First-principles data

* (10-10) surface of β-Si3N4 covered by 4.5 NH2 and 4.5 NH per nm², reaction N-H* + Hf(NMe2)4 → N-Hf(NMe2)3* + HNMe2 (first ligand exchange), surface supercell of 1.32 nm²: r²SCAN+rVV10 (remark: not checked against measurements) E_ads before reaction (negative = bound) -1.11 eV, reaction energy with both reactants and products at infinite separation -0.77 eV, E_rxn at the most stable site found (separated products vs. separated reactants) -1.05 eV, E_rxn with the gaseous product still adsorbed, relative to the separated reactants -1.54 eV, energy required to desorb the gaseous product 0.77 eV
* interstitial O in a non-crystalline In-Ga-Zn mixed oxide (In:Ga:Zn = 3:2:1 by moles of metal), incorporated as peroxide when the defect charge is 0, one O forming bonds of 2.10 and 2.12 Å to In, the other of 2.18 Å to Zn and 2.21 Å to In: HISS (remark: a learned potential made the glass; not checked against measurements, and a related check on crystals missed; a single hole may be bound too weakly; one site in one model; a lower form of another sort isn't counted) E_CBM - E(0/1−) 0.64 eV, E_CBM - E(1−/2−) 1.62 eV, E(0/1−) - E_VBM 2.42 eV, E(1−/2−) - E_VBM 1.45 eV